With optB86b-vdW on r2SCAN geometries, we obtain for molybdenum at an interstitial site (Moᵢ) in Ta₄N₅ (I4/m, #87) (remark: not checked against measurements) a solution energy (against bulk Mo) of 1.75 eV.